{"compound": "ZnCdRh₄O₈", "space_group": "F4̄3m", "system": "V_{Rh}×, 28-atom cell", "method": "DFT-PBEsol", "remark": "doubtful: the moment doesn't fit the electron count, so bands are partly filled on this k-mesh", "computed widest gap in the density of states around EF [eV]": 0.286, "computed energy gap between occupied and unoccupied states [eV]": 0.000}
{"compound": "GeIn₂Te₄", "space_group": "R3m", "system": "Br_{Te} (next to 3 Ge and 3 In), 6.25% Br", "method": "DFT (LDA)", "remark": "doubtful: the average over energy may be far from the value at the Fermi level itself, and can even change the other way", "mean density of states in a window of roughly ±0.4 eV centred on EF [states/eV per atom]": 0.262}
{"compound": "SnTe (tin telluride)", "space_group": "R3̄m", "system": "sheet, 2 layers", "method": "DFT-PBEsol", "E_vac − E_VBM [eV]": 4.33}
{"compound": "W₃Mo₂(110) surface", "space_group": "C2/m", "system": "8.4 Å film", "method": "DFT-PBEsol", "workfunction [eV]": 4.32}